According to r²SCAN+rVV10, a Fm-3m TaN(100)/Pmn2_1 Cu2ZnSiS4(110) stack has a minimum interfacial distance of 2.56 angstrom and an interface dipole (ID) of -0.953 eV.
At the r²SCAN+rVV10 with HSE06 band edges level, a P4/nmm SrTiN2(001)/Pm-3m BaSnO3(100) junction shows a VBM of SrTiN2 relative to BaSnO3 of 1.80 eV and a CBM of SrTiN2 relative to BaSnO3 of 1.14 eV.
According to r²SCAN+rVV10, a Fm-3m Cu(111)/I-42d CuAlS2(101) stack, coincidence cell 2 has a minimum interfacial distance of 2.26 angstrom and an interface dipole (ID) of 0.306 eV.
According to r²SCAN+rVV10, In2AlP3 in I-4m2 has a total magnetic moment per atom of 0.0 μB per atom.
According to HSE06 with spin–orbit coupling, the InxGa1−xAs (x = 0.1875)/AlAs heterojunction on GaAs(001) has a CBM of AlAs relative to In0.1875Ga0.8125As of 0.275 eV, a VBM of In0.1875Ga0.8125As relative to AlAs of 0.662 eV, a theoretical bandgap of In0.1875Ga0.8125As of 1.03 eV and a theoretical bandgap of AlAs of 1.97 eV.
At the r²SCAN+rVV10 level, a P6_3/mmc K3Sb(0001)/Fd-3m Si(110) stack, coincidence cell 3 shows a W_sep of 0.881 J/m², a minimum interfacial distance of 2.68 angstrom and an interface dipole (ID) of -3.06 eV.
According to HSE06 with spin–orbit coupling, the In0.75Al0.125Ga0.125As0.3125P0.6875/InxAl1−xAs (x = 0.75) heterojunction on In0.625Al0.375As(001) has a CBM of In0.75Al0.25As relative to In0.75Al0.125Ga0.125As0.3125P0.6875 of -0.143 eV, a VBM of In0.75Al0.125Ga0.125As0.3125P0.6875 relative to In0.75Al0.25As of -0.184 eV, a theoretical bandgap of In0.75Al0.125Ga0.125As0.3125P0.6875 of 1.19 eV and a theoretical bandgap of In0.75Al0.25As of 0.866 eV.
At the r²SCAN+rVV10 level, a P2_1/m Ta2Se3(10-1)/Fm-3m Cs2PtCl6(100) stack (remark: this method failed a lab check: work of separation) shows a W_sep of 0.180 J/m².
According to r²SCAN+rVV10 with HSE06 band edges, 1L-TiS3 contacted by TaN(100) (remark: the sheet didn't stay whole; this method failed a lab check: a barrier's change between two contacts, against spectra) has an Ec − EF at the interface of 0.00671 eV and an EF − Ev at the interface of 1.11 eV.
According to r²SCAN+rVV10, a Pm-3m Pd3Sn(100)/Fm-3m SrO(100) stack has a minimum interfacial distance of 2.33 angstrom and an interface dipole (ID) of 2.45 eV.
According to r²SCAN+rVV10, an I4_1/amd Mo2N(001)/P4_2/mnm FeGa3(001) stack (remark: this method failed a lab check: work of separation) has a W_sep of 2.91 J/m².
According to r²SCAN+rVV10 with HSE06 band edges, a P2_1/c La2Si2O7(001)/P4_2/mnm GeO2(101) junction has a VBM of La2Si2O7 relative to GeO2 of -0.513 eV and a CBM of La2Si2O7 relative to GeO2 of 2.69 eV.